Simulation summary

[HSE06+D3] Sn3ZnO4 (Amm2), -3% biaxial strain in the (001) plane: calculated lowest direct band-gap energy E_dir = 2.662 eV, strain energy per atom = 19.51 meV per atom, mean in-plane normal stress in the tension-positive convention = -6.054 GPa
[AM05] Sn3Ge3SeSTe4 (Cm) (remark: doubtful: the cells may differ in a second way, such as a distortion that only some of them made, so their differences needn't come from the stated change): mixing energy relative to Sn3Ge3Se2Te4 and Sn3Ge3S2Te4 in the Cm structure = 1.092 meV per atom